Simulation summary

When PoTeSe in R3m, #160 is calculated with r²SCAN+rVV10, the magnetization M is 0.0 μB/atom.
We ran r²SCAN+U on ThFeI4Cl2 in C2/m, #12 and found that its magnetization M is 0.0 μB/atom.
When RbSb2O3I in R3m, #160 is calculated with r²SCAN+rVV10, the magnetization M is 0.0 μB/atom.
We ran HSE06 on Ba2GeH4 in Fmm2, #42 and found that its magnetization M is 0.0 μB/atom.
We ran r²SCAN+rVV10 on Pb2TlRbF6 in Pmc21, #26 and found that its magnetization M is 0.0 μB/atom.
We ran r²SCAN+rVV10 on Cs2RbAs in P63/mmc and found that its magnetization M is 0.0 μB/atom.
We ran r²SCAN+rVV10 on BaCs2Ge4 in P-4m2, #115 and found that its magnetization M is 0.1 μB/atom.
When IrMgO3 in P-1, #2 is calculated with r²SCAN+rVV10, the magnetization M is 0.0 μB/atom.
We ran r2SCAN on CuTlLi2O3 in P3m1, #156 and found that its magnetization M is 0.0 μB/atom.
We ran r2SCAN on IrSb2 in P21/c, #14 and found that its magnetization M is 0.0 μB/atom.
We ran r²SCAN+D4 on ordered PBr1.5Cl1.5 in P1, #1 and found that its magnetization M is 0.0 μB/atom.
We ran r²SCAN+rVV10 on VAsO4 in I41md and found that its magnetization M is 0.0 μB/atom.